When Zn_{C} in 3C-silicon carbide (q = +4, Zn displaced from the lattice site on relaxation, similar to a vacancy–interstitial complex, without phonon–carrier scattering) is calculated with PBEsol (partly with r2SCAN force constants) + T-matrix and Boltzmann transport (remark: the same calculation in r2SCAN missed its lab check on dopants that give free carriers; the defect's scattering is probably a little low; may not be converged in the phonon mesh; from a small supercell, whose images affect the defect strongly), the lattice thermal conductivity at 300 K (1e17 defects/cm³) is 479 W/(m K), the lattice thermal conductivity at 300 K (1e18 defects/cm³) is 449 W/(m K), the lattice thermal conductivity at 300 K (1e19 defects/cm³) is 330 W/(m K) and the lattice thermal conductivity at 300 K (1e20 defects/cm³) is 153 W/(m K).